Within HSE06 at r2SCAN's lattice, a complex of a C-on-Si antisite defect and F on the C site (CSi–FC) in 4H-SiC (4H structure, net charge 0, Cs-symmetric geometry) is found to have an average C–C bond length over 3 bonds to the defect C of 1.569 Å and a fluorine–silicon bond distance in the defect center of 1.616 Å.